Crystal; Method; Remark; Result
monolayer Sb2Te3 on graphite; r²SCAN+rVV10 with HSE06 band edges; this method failed a lab check: a barrier's change between two contacts, against spectra; "electron injection barrier 0.202 eV; hole injection barrier 0.532 eV"
V/InAlAs2(110) Schottky junction; r²SCAN with HSE06 band edges; "this method failed a lab check: a barrier's change between two contacts on one III–V crystal; this method failed a lab check: a barrier's change between two nitrides or other such compounds on Si or Ge"; "electron injection barrier 0.339 eV; hole injection barrier 1.02 eV"
ML PtS2/HfTe2 interface; r²SCAN+rVV10 with HSE06 band edges; this method failed a lab check: a barrier's change between two contacts, against spectra; "electron injection barrier 0.656 eV; hole injection barrier 1.99 eV"
film of Ag3Sn(001) on SnO2(101); r²SCAN+rVV10 with HSE06 band edges; this method failed a lab check: a barrier's change between two metals on one substrate; "electron injection barrier 0.0337 eV; hole injection barrier 2.82 eV"
V5Si3 on SiGe(110); r²SCAN with HSE06 band edges; -; "electron injection barrier 0.646 eV; hole injection barrier 0.388 eV"
film of MgAu(111) on hexagonal BN(0001); r²SCAN+rVV10 with HSE06 band edges; this method failed a lab check: a barrier's change between two metals on one substrate; "electron injection barrier 2.62 eV; hole injection barrier 2.90 eV"
P4/mbm Mo3B2(110) on F-43m ZnS(110); r²SCAN+rVV10 with HSE06 band edges; this method failed a lab check: a barrier's change between two metals on one substrate; "electron injection barrier 0.886 eV; hole injection barrier 2.52 eV"
TiAl/AlSb(001) Schottky junction; r²SCAN with HSE06 band edges; "this method failed a lab check: a barrier's change between two contacts on one III–V crystal; this method failed a lab check: a barrier's change between two nitrides or other such compounds on Si or Ge"; "electron injection barrier 0.988 eV; hole injection barrier 0.583 eV"
Ni2Si/SiGe(001) Schottky junction; r²SCAN with HSE06 band edges; -; "electron injection barrier 0.745 eV; hole injection barrier 0.289 eV"
film of Al(100) on Ba5Sb4(001), fit 2; r²SCAN+rVV10 with HSE06 band edges; this method failed a lab check: a barrier's change between two metals on one substrate; "electron injection barrier 0.675 eV; hole injection barrier 0.0385 eV"
P63/mmc Ti(0001) on P63/mmc MoSe2(0001), fit 2; r²SCAN+rVV10 with HSE06 band edges; this method failed a lab check: a barrier's change between two metals on one substrate; "electron injection barrier 0.583 eV; hole injection barrier 0.818 eV"
film of Ag(110) on LaInO3(100); r²SCAN+rVV10 with HSE06 band edges; this method failed a lab check: a barrier's change between two metals on one substrate; "electron injection barrier 1.64 eV; hole injection barrier 2.71 eV"
film of TaSi2(10-11) on AlN(10-10); r²SCAN+rVV10 with HSE06 band edges; this method failed a lab check: a barrier's change between two metals on one substrate; "electron injection barrier 2.73 eV; hole injection barrier 2.92 eV"
4H-SiC–a-Al0.7Si0.3O0.66N0.66 interface; r²SCAN with hybrid band edges; "a learned potential made the glass; this method failed a lab check: barrier for electrons"; conduction band offset (CBO, Al0.7Si0.3O0.66N0.66 minus 4H-SiC) 0.967 eV
GaN–a-SiTiO4 interface; r²SCAN with hybrid band edges; "a learned potential made the glass; this method failed a lab check: barrier for electrons"; conduction band offset (CBO, SiTiO4 minus GaN) 1.58 eV
NbSi2 on CdSe(10-10); r²SCAN with HSE06 band edges; "this method failed a lab check: a barrier's change between two contacts on one III–V crystal; this method failed a lab check: a barrier's change between two nitrides or other such compounds on Si or Ge"; "electron injection barrier 0.245 eV; hole injection barrier 1.17 eV"